Simulation summary

DD-PBE0 on HSE06 geometries run on C [Fd-3m], Cd on C's site, charge +1, spin 3/2, about Td symmetry, nucleus: C with 4 C at 1.52 to 1.55 Å, 2.27 Å from the atom with the most spin, mean of 12 alike finished: carbon-13 contact hyperfine coupling = 9.89 MHz, b(¹³C) (where A∥ = a + 2b) = 1.80 MHz, spin density integrated over the atom's Voronoi cell = 0.039 electrons
r²SCAN on HSE06 geometries run on c-BN, nearest-neighbor C(N)–Be(B) pair, charge -1, spin 1/2, about C3v symmetry, nucleus: C with 3 B at 1.55 Å and 1 Be at 1.82 Å, part of the defect and with the most spin (remark: in a test radical the isotropic part was over 25% off the all-electron value) finished: carbon-13 contact hyperfine coupling = 78.1 MHz, b(¹³C) (where A∥ = a + 2b) = 63.2 MHz
PBEsol on HSE06 geometries run on 4H-SiC, nearest-neighbor Si(C)–Mg(Si) pair, 4H polytype, charge -1, spin 1/2, on the quasi-cubic site of C and the quasi-cubic site of Si, about C3v symmetry, nucleus: C with 4 Si at 1.92 to 1.95 Å and 1 Mg at 2.41 Å, 4.82 Å from the atom with the most spin finished: carbon-13 contact hyperfine coupling = 27.5 MHz, b(¹³C) (where A∥ = a + 2b) = 0.29 MHz, spin density integrated over the atom's Voronoi cell = 0.005 electrons
PBEsol on HSE06 geometries run on alpha-Al2O3 [R-3c], nearest-neighbor C(O)–C(O) pair, charge +1, spin 1/2, about C1 symmetry, nucleus: C with 1 C at 1.32 Å and 3 Al at 2.04 to 2.10 Å, part of the defect, 1.32 Å from the atom with the most spin finished: carbon-13 contact hyperfine coupling = -5.61 MHz, b(¹³C) (where A∥ = a + 2b) = 27.6 MHz, spin density integrated over the atom's Voronoi cell = 0.272 electrons
PBEsol on HSE06 geometries run on monoclinic HfO2 [P21/c], nearest-neighbor Ta(Hf)–C(O) pair, charge -2, spin 1/2, on the O site with 4 Hf at a mean 2.20 Å, about C1 symmetry, nucleus: C with 1 Ta at 2.03 Å and 3 Hf at 2.14 to 2.19 Å, part of the defect, 2.03 Å from the atom with the most spin finished: carbon-13 contact hyperfine coupling = -8.42 MHz, b(¹³C) (where A∥ = a + 2b) = 2.52 MHz, spin density integrated over the atom's Voronoi cell = 0.022 electrons
DFT-HSE06 run on beta-Si3N4 [P63/m], nearest-neighbor Si(N)–C(N) pair, charge +1, spin 1/2, on the N site with 3 Si at a mean 1.73 Å and the N site with 3 Si at a mean 1.73 Å, about C1 symmetry, nucleus: C with 4 Si at 1.86 to 1.88 Å, part of the defect, 1.88 Å from the atom with the most spin (remark: this charge is never the stable one) finished: carbon-13 contact hyperfine coupling = -4.00 MHz, b(¹³C) (where A∥ = a + 2b) = 0.89 MHz, spin density integrated over the atom's Voronoi cell = 0.002 electrons, local s-channel spin population (PAW-sphere projection) = -0.001 electrons, site-projected net spin of p character (PAW sphere) = -0.001 electrons
DFT-HSE06 run on bixbyite In2O3, C(O), charge +3, spin 1/2, about C1 symmetry, nucleus: C with 2 O at 1.28 Å and 1 In at 2.12 Å, part of the defect, 2.12 Å from the atom with the most spin (remark: this charge is never the stable one) finished: carbon-13 contact hyperfine coupling = 108 MHz, b(¹³C) (where A∥ = a + 2b) = 7.39 MHz, spin density integrated over the atom's Voronoi cell = 0.068 electrons, local s-channel spin population (PAW-sphere projection) = 0.015 electrons, site-projected net spin of p character (PAW sphere) = 0.034 electrons